Calculated properties

Compound, Symmetry, Case, Method, Remark, Result
a Si dangling bond (backed by two O and one Si) near the interface of SiO2 on Si(110), -, "1.4 Å into the amorphous SiO2 from interface 1, total charge 0, reaction: among the atoms of Si• + H2S, a step that breaks S-H and forms Si-H", HSE06, one path at one site in one model; the reactants have a lower arrangement; the products have a lower arrangement; not checked against measurements, "reaction energy, ΔE -0.13 eV"
the reaction N2H4* → 2 NH2* on Ir(111) precovered with 2.5 Me-amd per nm², -, "1.61 nm² cell, Me-amd: N,N'-dimethylacetamidinate", optB88-vdW//rev-vdW-DF2, the same calculation in rev-vdW-DF2 missed its lab check on clean surfaces' barriers; any barrier to entering the layer is left out, E_TS relative to the gas-phase reactant -0.90 eV
HfO2, -, "Hf primary knock-on atom (PKA), monoclinic baddeleyite structure, axes a < b < c, β = 99°, bonded to 7 O, 192-atom cell at 0 K", r2SCAN molecular dynamics, this method missed its lab check in oxides, "mean threshold displacement energy for any lasting damage, over 6 random directions 34.7 eV; lowest threshold displacement energy for a Frenkel pair, not necessarily of the struck atom, of 12 directions tried 31.1 eV"
[Ga(C6H5N3)2(H2O)4]³⁺ complex in water, -, "octahedral, singlet, ligand bound by 2 ring N, protonated at ring N ×2; ligand, in any protonation state: benzotriazole", B3LYP-D4/C-PCM with no outer waters, -, bond length r(O-H) at the H bearing the most positive charge 0.974 Å; zero-point energy 839.8 kJ/mol; co-ordination number of the gallium centre 6
[Ta(C2H2O3)(OH)4]- in aqueous media, -, "distorted octahedral, singlet, ligand bound by 1 alcohol O and 1 carboxyl O; ligand, in any protonation state: glycolate", B3LYP-D4/C-PCM with no outer waters, -, length of the Ta–O bond to the ligand's alcohol group 1.972 Å; bond distance between the tantalum centre and the carboxyl O donor atom 2.170 Å; smallest Ta–O bond length to a hydroxido ligand 1.967 Å; maximum Ta–OH bond distance 1.993 Å
α-cristobalite SiO2(101) with 4.9 single silanols per nm², -, "band of the bend of OH bonded to Hf and Si (mixed with the Si-O stretch of OH bonded to Si; one mode per cell) at the reacting site before the step O-Hf(OMe)3* → O-HfH(OMe)2* + H2C=O (earlier: Hf(OMe)4 monomer binds at O-H and loses OMe as MeOH), 1.6 nm² cell", PBEsol, such values missed their lab check in r2SCAN+rVV10, harmonic frequency ω 923 cm^-1
amorphous Ta2O5, -, "one Ne atom, at one cell's bottleneck, in a ring of 5 Ta and 5 O atoms, centred 1.49 Å from the nearest atom of the undisturbed glass, closest contact Ne to O 2.24 Å", transition-state theory on r2SCAN+rVV10, "not checked against measurements; a learned potential made the glass; bonds of the glass change; the barrier is only a lower bound for its path; the top is approximate, as no saddle converged; uncertain by an order of magnitude or more; a real film may be far more permeable", log10 of that cell's dilute-gas permeability in mol/(m s Pa) at 25 °C -41.5; log10 of that cell's dilute-gas permeability in mol/(m s Pa) at 200 °C -31.3; log10 of that cell's dilute-gas permeability in mol/(m s Pa) at 400 °C -26.2
bixbyite In2O3 exposing an adsorbate-free (111) plane, -, "C atom (bonded to 3 H and Si; C-Si 1.86 Å) of intact adsorbed SiMe3(NMe2), coverage 0.56 per nm²", r2SCAN+rVV10, -, C–H bond length 1.09 Å; height above the topmost non-hydrogen atom of the adsorbate-free surface 2.2 Å
amorphous indium-gallium oxide (1:5 In:Ga), -, "Ga atom (neighbours O at 1.85, 1.87, 1.88 and 1.88 Å; nearest metal Ga at 2.98 Å; 5.17 Å from the defect) at an O vacancy with one H 2.8 Å away (charge 0; as H on metal; the missing O was bonded to 1 In and 2 Ga; the metals nearest to the vacant site are Ga at 2.1 Å, In at 2.2 Å, Ga at 2.6 Å, In at 2.8 Å and Ga at 3.2 Å)", LAK on r2SCAN geometries, not checked against measurements; a learned potential made the glass; the isotropic part lacks core polarization; this form is never the stable one in HSE06, isotropic hyperfine parameter for ⁶⁹Ga 56.3 MHz; smallest-magnitude principal value of the ⁶⁹Ga hyperfine tensor 54.5 MHz; intermediate-magnitude principal value of the ⁶⁹Ga hyperfine tensor 54.9 MHz; principal ⁶⁹Ga HFCC (largest in magnitude) 59.6 MHz
amorphous In-Ga-Zn-O (In:Ga:Zn = 3:2:1), -, "In atom (bonded to 5 O; to 6 O without the defect; 2.42 Å from the defect) at an O vacancy (charge 0; the missing O was bonded to 1 In, 1 Ga and 2 Zn; nearest metals Ga at 1.7 Å, Zn at 2.0 Å, In at 2.4 Å, Zn at 2.5 Å and Ga at 3.2 Å)", LAK on r2SCAN geometries, "such values missed their lab check, which had only other elements; a learned potential made the glass", ¹¹⁵In NQCC (C_Q) -150 MHz
amorphous Ga-Zn oxide (Ga:Zn = 1:2), -, "Zn atom (neighbours O at 1.92, 1.95 and 2.06 Å; H at 1.59 Å; nearest metal Zn at 2.82 Å; 1.59 Å from the defect) at interstitial H (charge -1; as H on metal; nearest metals Zn at 1.6 Å, Zn at 1.7 Å, Ga at 2.5 Å, Zn at 2.9 Å and Zn at 2.9 Å)", HSE06 on r2SCAN geometries, such values missed their lab check; a learned potential made the glass; usually not the lowest form at this charge; includes a lasting rearrangement of the glass, C_Q (e²qQ/h) of ⁶⁷Zn -22.4 MHz; EFG asymmetry parameter η 0.46
isolated Zn atom on the clean (10-10) surface of wurtzite-phase ZnO, -, -, r2SCAN+rVV10, -, distance to the closest O atom at the energetically most favorable site 2.00 Å; height above the topmost atom of the clean surface at the most stable adsorption site 1.49 Å; Bader charge at the lowest-energy site 0.32 e; magnitude of the adatom's Hirshfeld magnetic moment (spin only) at the lowest-energy site 0.00 μB
CoAl, Pm-3m, "randomly located carbon interstitial defects (C_i), 6.1 per 100 lattice sites, begun with parallel moments, atoms at rest, averaged over directions", r2SCAN + Kubo-Greenwood on PBEsol geometries, not checked against measurements; functionals differ widely on it; not fully relaxed; this functional tends to overestimate metals' moments, spin-resolved residual resistivity for spin aligned with the starting magnetization 180 uOhm cm; residual electrical resistivity of the down-spin subband alone (initial moments taken as spin up) 180 uOhm cm
clean Ru(0001) surface, -, "F atom (bonded to Ti) of intact adsorbed TiF4, coverage 0.99 per nm²", RPBE ΔSCF on r2SCAN+rVV10 geometries, "its lab check passed, but had no case like this", "binding energy of the F 1s photoemission line (zero at the Fermi level, calibrated using one measured line) 683.87 eV"
"originally adsorbate-free Si(111) in the (2×2) adatom/rest-atom reconstruction, with 1.3 Br nm⁻² added by adsorption", -, "removal of one surface atom as SiBr(g), 1.53 nm² cell", rev-vdW-DF2//r2SCAN+rVV10, not checked against measurements; an upper bound, "E_rem, lowest value among the sites found, any ligands sourced from the surface 5.47 eV"
ZnInGaO4, R3m, "zinc-site strontium, ordered model, neutral, averaged over directions", PBEsol (partly with r2SCAN force constants) + T-matrix and Boltzmann transport, "the same calculation in r2SCAN missed its lab check; the real, disordered material conducts heat much less well", "phononic thermal conductivity at 300 K with 1 × 10¹⁷ defects per cubic centimeter 22.7 W/m·K; κ_L at 300 K with 1 × 10¹⁸ defects/cm³ 22.5 W/m·K; κ_L at 300 K with 1 × 10¹⁹ defects/cm³ 20.9 W/m·K; κ_latt(300 K) at a defect concentration of 1×10²⁰ cm⁻³ 15.3 W/m·K; lattice thermal conductivity κ_L (300 K, 1e21 defects/cm³) 7.98 W/m·K"